With RPBE, we obtain for the Σ3 (112) symmetric tilt grain boundary about the [1-10] axis in CsCl-type NiAl, with Ta substituting for Al (solute coverage 1.24 atoms/nm²) (remark: not checked against measurements) a segregation energy from the same sort of site in bulk NiAl (negative if bound) at the most stable site of -0.06 eV.